Simulation summary

crystal; case; functional; remark; ¹⁷O NMR quadrupolar coupling parameter C_Q [MHz]; asymmetry ηQ of the quadrupole coupling tensor
amorphous InGaZnO₄ with a low mass density of 5.53 g cm⁻³; "O atom (bonded to 1 Ga and 3 Zn; 3.43 Å from the defect) at an O vacancy holding two H (charge +2; as one H on metal and a hydroxyl; the missing O was bonded to 1 In, 1 Ga and 1 Zn; nearest metals Zn at 1.9 Å, In at 2.1 Å, Ga at 2.7 Å, Zn at 3.4 Å and Zn at 3.4 Å)"; r2SCAN; "such values missed their lab check; a learned potential made the glass"; 2.05; 0.43